Computed values

slab model of the orthorhombic Pca21 HfO2 (010) surface (free-standing, 6 cation layers), top and bottom surfaces each with 1 adsorbed H2O per 26 Å² cell, polar direction c
functional: one-shot HSE06 on r2SCAN+rVV10 orbitals and geometries
remark: not checked against measurements; sensitive to the arrangement of H; the k-mesh can miss a band edge
average ionization potential of the two surfaces: 7.60 eV
electron affinity averaged over both surfaces: 1.47 eV
calculated bandgap energy (counting any surface states): 6.13 eV

slab model of the orthorhombic Pca21 Hf0.5Zr0.5O2 (010) surface (free-standing, 6 cation layers), spontaneous polarization along c, Hf and Zr on alternating atomic planes, 2:1 F-for-O exchange, 1 O replaced per 27 Å² of each surface
functional: HSE06 on r2SCAN+rVV10 geometries
remark: not checked against measurements; the k-mesh can miss a band edge
average ionization potential of the two surfaces: 9.77 eV
electron affinity averaged over both surfaces: 4.03 eV
calculated bandgap energy (counting any surface states): 5.75 eV

slab model of the orthorhombic Pca21 ZrO2 (111) surface (free-standing, 10 cation layers), polar axis along c, 4 H2O adsorbed on each surface and 1 H⁺ transferred from the positive to the negative surface per 46 Å² cell
functional: one-shot HSE06 on r2SCAN+rVV10 orbitals and geometries
remark: not checked against measurements; some molecules are loosely bound and turn easily; sensitive to the arrangement of H; the k-mesh can miss a band edge
ionization potential of the positively poled surface: 7.06 eV
ionisation energy at the polarisation's negative face: 6.01 eV
χ (P⁺ surface): 1.56 eV
electron affinity (EA) on the face with negative polarisation charge: 0.51 eV
calculated bandgap energy (counting any surface states): 5.50 eV